{"formula": "bare Ge(100), with buckled dimers (p(2×2))", "case": "Si atom (in SiH3; bonded to 3 H, and to Ge of the surface) of reacted SiH3Cl (split into SiH3 (on Ge) and Cl (on Ge)), coverage 0.78 per nm²", "xc": "r²SCAN+rVV10", "remark": "other products may be lower", "shortest Si-H bond distance [Å]": 1.48, "longest Si-H bond distance [Å]": 1.49, "Si(adsorbate)-Ge(surface) bond distance [Å]": 2.37, "height z (z = 0 at the top heavy atom of the adsorbate-free surface) [Å]": 1.8}